Computed values

1. ScSb$_2$Se$_2$S$_2$Br (C2/m, #12), -1% uniaxial strain along [010]: HSE06+D3(BJ) wavenumber of the lowest-lying optical phonon at the Brillouin zone centre (negative if imaginary) 53.79 1/cm
2. HfTiWN$_3$ (I4mm, #107): MACE-MPA-0 (machine-learned potential) wavenumber of the lowest-lying optical phonon at the Brillouin zone centre (negative if imaginary) 72.30 1/cm